Calculated properties

second intermediate in the aqueous cleavage of the Si-N bond of Si(NH2)2(OH)-NHSiH3 (a cluster model of silicon nitride) by water (helped by H2PO4⁻), 3 further explicit waters, etchant at 1 mol/L, associative path; at this point: adduct | ωB97M-V/SMD//B3LYP-D4 | Wiberg bond order between the central Si and the leaving N 0.80 | IAO-derived charge of the silicon center 1.79 e | charge of the departing N atom in the intrinsic atomic orbital basis -1.18 e
rutile TiO2 with 2 Y for Ti and 1 O vacancy in 8 formula units, lowest arrangement found, (101) film clamped to the lattice of IrO2, space group P1, the ideal rutile cell's axes, single domain at 0 K and fixed strain | LDA (remark: the same calculation in r2SCAN+rVV10 missed its lab check; the rutile cell is partly reconstructed; the cell is polar, so this may be a frozen ferroelectric's response; undoped rutile TiO2 comes out much too soft) | directionally averaged static relative permittivity ε_r 37.6 | out-of-plane ε(0) 44.0 | zero-frequency relative permittivity along a 30.5 | static dielectric constant along b 29.3 | static permittivity ε_c 52.9